DFT results

monoclinic ordered Zr0.6Ti0.4 (space group C2/c); DFT (r2SCAN); C11: 172 GPa; C12: 70.9 GPa; C13: 72.9 GPa; C22: 147 GPa; C23: 77.3 GPa; C33: 146 GPa
tetragonal NaBiMoO8S (space group I-4); hybrid DFT (HSE06); calculated smallest valence-to-conduction band separation at the same k-point: 4.78 eV; calculated energy gap including spin-orbit interaction: 3.97 eV; calculated direct band gap with SOC: 4.13 eV
orthorhombic SrP6N12H4 (space group Fmm2); DFT (r2SCAN); mean Bader effective charge QB of Sr: 1.66 e; mean Bader effective charge QB of P: 3.67 e; mean Bader effective charge QB of N: -2.12 e; mean Bader effective charge QB of H: 0.45 e
orthorhombic Zn2CoZr (space group Pmmn); DFT (r2SCAN); mean Bader effective charge QB of Zr: 1.50 e; mean Bader effective charge QB of Co: -0.95 e; mean Bader effective charge QB of Zn: -0.28 e
tetragonal Ga2Ir3W (space group P4/mmm); DFT (r2SCAN); EFG Vzz (W): 6.07 ×10²¹ V/m²; W-site field-gradient asymmetry parameter: 0.00; EFG Vzz (Ga): -2.58 ×10²¹ V/m²; Ga-site field-gradient asymmetry parameter: 0.00; magnitude of e²qQ/h at the Ga site: 10.7 MHz; highest Ga NQR frequency: 5.34 MHz
tetragonal IrCs4O5 (space group I4); r²SCAN shifted to the HSE06 gap; calculated blueshift of the absorption onset from the bandgap: 0.07 eV; threshold energy for direct absorption of 10 per micrometer: 2.59 eV; direct absorption coefficient at 589 nm: 0.00 per μm; ideal solar cell efficiency for a 0.5 μm thick absorber with direct absorption only: 10.3 %
tetragonal Ti2Cu2La2Ba2O11 (space group P4/mmm); hybrid DFT (HSE06); largest unsigned sphere-projected magnetic moment among copper sites: 0.68 Bohr magnetons
triclinic Pu3CdRb2O12 (space group P-1); r²SCAN+U; enthalpy of formation: -2.24 eV/atom
tetragonal Nb2Ta2BaO6 (space group P4/mmm); DFT (r2SCAN); Ba 5p PDOS per atom integrated over occupied states: 5.9; centroid of the occupied Ba 5p PDOS (EF = 0): -13.87 eV; Ta 5d PDOS per atom integrated over occupied states: 3.0; centroid of the occupied Ta 5d PDOS (EF = 0): -4.37 eV; Nb 4d PDOS per atom integrated over occupied states: 3.7; centroid of the occupied Nb 4d PDOS (EF = 0): -3.44 eV
Cs4Au2BiAs (space group Amm2); r²SCAN+rVV10; electron effective mass me* along the c direction: 0.38 mₑ; electron effective mass me* along the b direction: 0.54 mₑ; effective mass of electrons along the crystallographic a axis: 0.55 mₑ
hexagonal MoI3 (space group P63/mcm); r²SCAN+U+rVV10; magnetic transition temperature (MFA): 418 K; Curie–Weiss temperature: -426 K; spin wave (SW) bandwidth WSW: 71 meV; highest magnon speed: 37 km s⁻¹
tetragonal PaKSe2S (space group P4/mmm); hybrid DFT (HSE06); calculated smallest valence-to-conduction band separation at the same k-point: 1.60 eV; calculated energy gap including spin-orbit interaction: 1.34 eV; calculated direct band gap with SOC: 1.34 eV